DFT results

## Al3NP2 in Imm2, #44, germanium on the nitrogen site (Ge_N), 1 in 9
MACE-MPA-0 (machine-learned potential) results
substitutional energy: 3.65 eV

## Ca4O3F2 in C2/m, #12, chlorine on the oxygen site (Cl_O) (6-fold site), 1 in 9
r²SCAN+D3(BJ)-ATM results
substitutional energy: 3.51 eV

## delafossite AgInO2 in R-3m, #166, cadmium on the indium site (Cd_In), 1 in 7
LDA results
remark: doubtful: it includes the strain energy of another functional's geometry
substitutional energy: 2.46 eV

## La2GaAl5 in Amm2, Si substituting for Ga, 1 in 4
AM05 results
remark: doubtful: it includes the strain energy of another functional's geometry
substitutional energy: -0.08 eV